Computed values

wurtzite gallium nitride (No. 186), Au at an interstitial site, charge +2, spin 1/2, about Cs symmetry, nucleus: Ga with 4 N at 1.89 to 1.93 Å, 1.89 Å from the atom with the most spin, mean of 2 alike
functional: hybrid DFT (HSE06)
remark: the isotropic part lacks core polarization
smallest-magnitude principal value of the ⁶⁹Ga hyperfine tensor: -76.4 MHz
⁶⁹Ga A-tensor eigenvalue of intermediate magnitude: -78.1 MHz
principal value of A(⁶⁹Ga) with the greatest magnitude: -79.7 MHz